DFT results

## orthorhombic tridymite (SiO₂) (C222₁, No. 20)
HSE06 results
calculated energy band gap: 7.31 eV
measured: SiO2 (phase not stated): band gap = 9.0 eV (300 K)

## ordered Ge₀.₂₅Si₀.₇₅O₂ (C2, No. 5), -2.4% uniaxial strain along [100], other dimensions held
LDA results
calculated energy band gap: 4.49 eV

## cubic Na₃Sb (Fm3̄m, No. 225)
HSEsol results
calculated energy band gap: 1.13 eV
measured: Na3Sb (α, P63/mmc): band gap = 1.1 eV

## ZrTaSi2 (Amm2), on the lattice of TiTaSi2
PBE results
calculated energy band gap: 0.00 eV

## sellaite (MgF₂), +1.6% biaxial strain in the (001) plane
PBE results
calculated energy band gap: 6.74 eV
measured: unstrained MgF2 (P42/mnm): band gap = 12.0 eV

## PbSiP₂ (P3m1, No. 156), +0.8% biaxial strain in the (0001) plane
HSEsol results
calculated energy band gap: 0.77 eV

## HfCrN₂ (P4/mmm, No. 123)
HSE06 results
calculated energy band gap: 0.00 eV

## Si₃GeSn₂ (I4̄m2, No. 119), at 1 GPa
HSE06@PBE results
calculated energy band gap: 0.81 eV

## Sb (Pm-3m)
AM05+SOC results
calculated energy band gap: 0.00 eV
measured: Sb (amorphous): band gap = 0.1 eV

## NbTaNa₂O₆ (P4/mmm, No. 123)
RPBE results
calculated energy band gap: 1.95 eV

## Sn₃NbS₈ (Cmmm, No. 65), at 1.5 GPa
PBEsol results
calculated energy band gap: 0.00 eV

## Sn₂InAu₂Pd₃ (Pmm2, No. 25)
rVV10 results
calculated energy band gap: 0.00 eV